| compound | case | theory | remark | result |
|---|---|---|---|---|
| monoclinic HfO2(001) hydroxylated to 7.6 bridged OH groups/nm² | surface Hf atom (bonded to 7 O; 1.5 Å below the surface's top heavy atom; one of 4 alike) | HSE06 ΔSCF on r²SCAN+rVV10 geometries | its lab check passed, but had no case like this; its calibration, in a metal, may not carry over; less sure for a transition metal in a compound | E_B(Hf 4f7/2) (E_vac = 0, calibrated to one experimental line) 21.54 eV |
| dried amorphous SiO2 surface with strained, exposed Si and a free OH density of 1.4 nm⁻² | Hf atom (in Cl3Hf; bonded to 3 Cl, and to O of the surface) of the adsorbed product of the step O-H* + HfCl4 → O-HfCl3* + HCl, coverage 0.69 per nm² | HSE06 ΔSCF on r²SCAN+rVV10 geometries | its lab check passed, but had no case like this; one small patch, and a learned potential made the glass; the surface is metastable, as it has a lower form; its calibration, in a metal, may not carry over; the product may have lower forms; less sure for a transition metal in a compound | E_B(Hf 4f7/2) (adsorbate-free surface E_vac = 0, calibrated to one experimental line) 23.38 eV |